Computed values

With r2SCAN+rVV10 + harmonic transition-state theory on rescaled r2SCAN geometries and vibrations, we obtain for interstitial O diffusion in ditungsten carbide (W2C) (space group P-31m) (parallel to the (001) plane, where diffusion is fastest, p(O2) = 1 bar, dilute limit, compound formation neglected) (remark: not checked against measurements) a log₁₀[Φ/(atoms m⁻¹ s⁻¹)] at 800 °C of 15.0.
Calculations on N on O's site with added H near the interface of amorphous SiO2 on β-Ga2O3(-201) (depth 3.1 Å in β-Ga2O3 (from interface 1)) with HSE06 (remark: one site in one model; not checked against measurements) yield a binding energy (positive if bound) relative to interstitial H 5.2 Å into the β-Ga2O3 (Fermi level at mid-gap of β-Ga2O3) of 0.52 eV and a binding energy (positive if bound) relative to interstitial H 5.2 Å into the β-Ga2O3 (Fermi level at the CBM of β-Ga2O3) of 0.22 eV.